{"compound": "TiTaPt2Al4", "space_group": "#25", "method": "r2SCAN", "DOS near EF (about ±0.4 eV) [states/eV per atom]": 0.592}
{"compound": "CuSbF6 (cuprous hexafluoroantimonate)", "space_group": "#163", "system": "point defect Zn_{Cu}, on 1 of 6 sublattice sites", "method": "mBEEF", "DOS near EF (about ±0.4 eV) [states/eV per atom]": 0.159}